{"compound": "B1 MgO(100)/cubic Ir(100) stack", "method": "r2SCAN+rVV10", "remark": "this method missed its lab check", "static relative permittivity of the film normal to the interface": 9.78}
{"compound": "pyrochlore-type La2Zr2O7(110)/face-centered cubic Pd(110) stack", "method": "r2SCAN+rVV10", "remark": "this method missed its lab check", "static relative permittivity of the film normal to the interface": 28.0}